Computed values

Compound  Symmetry  Case  Functional  Result
Cu3YSr2O6  No. 123  (101)-oriented surface, 7.1-Å-thick slab  PBEsol  D(E) averaged from about 0.2 eV below to about 0.2 eV above EF 0.394 states/eV per atom
Al9Ni2  No. 14  Zn_{Al} (site 5 of 5), 1 in every 36 substituted  r2SCAN  substitution energy 0.2 eV
Li2Ba2SbBi  P-6m2  Zn substituting for Li (next to 3 Bi), 1 in 8  r2SCAN  calculated largest energy gap near the Fermi level 0.510 eV; calculated energy gap between occupied and unoccupied states 0.000 eV
sodium tetraiodoaluminate (NaAlI4)  No. 82  -  LDA  hole effective mass (harmonic mean over directions) 2.193 m₀